Calculated properties

PBEsol gives tetragonal Sc5Ag4Tl (space group P4/mmm, tetragonal) a B_0 of 88 GPa.

SevenNet-0 (machine-learned potential) predicts that rhombohedral W4V3 (space group R-3m, rhombohedral) has a Hill-averaged shear modulus G_H of 31.64 GPa, a Young's modulus (Voigt–Reuss–Hill average) of 91.41 GPa, an elastic stiffness c11 of 305.9 GPa, an elastic stiffness c12 of 253.1 GPa, an elastic stiffness c13 of 252.4 GPa and an elastic stiffness c33 of 340.5 GPa.

PBEsol gives Cd4HgZnS6 (space group P3m1) (on the lattice of Cd4HgZnSe6) an elastic stiffness c33 of 70.34 GPa, an elastic stiffness c44 of 18.03 GPa, a Voigt-Reuss-Hill Poisson ratio ν_VRH of 0.247, a longitudinal sound speed in the polycrystalline material of 3.570 km/s, a transverse acoustic velocity v_T in polycrystalline form of 2.070 km/s and a Debye temperature from elastic constants of 227.3 K.

PBEsol predicts that YBiO2Se (space group Cmcm) (-1.2% biaxial strain in the (100) plane) has a V/N of 17.3 Å3/atom.

SevenNet-l3i5 (machine-learned potential) predicts that monoclinic CrCo2Se4 (space group C2/m, monoclinic) has a Hill-averaged shear modulus G_H of 39.96 GPa, a Young's modulus (Voigt–Reuss–Hill average) of 102.8 GPa, a Voigt-Reuss-Hill Poisson ratio ν_VRH of 0.287, a longitudinal sound speed in the polycrystalline material of 4.500 km/s, a transverse acoustic velocity v_T in polycrystalline form of 2.461 km/s and a Debye temperature from elastic constants of 314.9 K.

PBEsol predicts that AgSnBi2Te4 (space group P2/m) has a V/N of 29.8 Å3/atom.

r2SCAN predicts that cubic ScTaMoIr (space group F-43m, cubic) has a V/N of 16.5 Å3/atom.

HSE06 predicts that rhombohedral MgAl10O16 (space group R3m, rhombohedral) (-1.6% uniaxial strain along [1-100]) has a V/N of 9.2 Å3/atom.